Calculated properties

formula  space group  case  theory  remark  result
Ta7Nb  I4/mmm  Zr substituting for Ta (site 1 of 3), 7.14% Zr  TM  -  density of states within about 0.4 eV of the Fermi level 1.389 states/eV per atom
Ba2TaRuO6  Cmmm  -  DFT-HSE06  -  density of states within about 0.4 eV of the Fermi level 0.057 states/eV per atom; spin polarisation near the Fermi level -99.92 %; largest spin moment on one atom 0.663 μB
V2MoB6  P6/mmm  Ti substituting for V, 1 in 6  DFT-r2SCAN  -  density of states within about 0.4 eV of the Fermi level 0.378 states/eV per atom
In5Sn3  P4/mmm  -  HISS  -  density of states within about 0.4 eV of the Fermi level 0.426 states/eV per atom
Mg14NiSn  P-6m2  neutral C in an interstitial position (C_i), 32-atom cell  DFT-PBEsol  doubtful: the cells may differ in a second way, such as a distortion that only some of them made, so their differences needn't come from the stated change  density of states within about 0.4 eV of the Fermi level 0.383 states/eV per atom
V5As3  C2/c  Si incorporated on the As sublattice (Si_As) (next to 2 As and 8 V), 1 in 12  DFT-PBEsol  doubtful: the average over energy may be far from the value at the Fermi level itself, and can even change the other way  density of states within about 0.4 eV of the Fermi level 0.761 states/eV per atom
Ni6Sb  P4/mmm  -  DFT-PBEsol  -  density of states within about 0.4 eV of the Fermi level 1.358 states/eV per atom; spin polarisation near the Fermi level -30.82 %; largest spin moment on one atom 0.561 μB
GeSi7C7Sn  P3m1  In incorporated on the Si sublattice (In_Si) (site 4 of 7), 1 in 21  r2SCAN-L  -  density of states within about 0.4 eV of the Fermi level 0.066 states/eV per atom
SrMg2InGe  I4mm  neutral Mg-on-In antisite, 25-atom cell  HISS  -  density of states within about 0.4 eV of the Fermi level 0.213 states/eV per atom
Sr2Pt3AuSi4  P-4m2  Ga incorporated on the Au sublattice (Ga_Au), 1 in 4  vdW-DF-cx  -  density of states within about 0.4 eV of the Fermi level 0.405 states/eV per atom
Mg2ScPd2  P-3m1  Cu incorporated on the Mg sublattice (Cu_Mg), 1 in 12  TM  -  density of states within about 0.4 eV of the Fermi level 0.541 states/eV per atom
Mg5LaAg4  P4/mmm  neutral missing Ag atom (v_Ag) (site 1 of 2), 40-atom cell  r2SCAN+D3(BJ)-ATM  -  density of states within about 0.4 eV of the Fermi level 0.430 states/eV per atom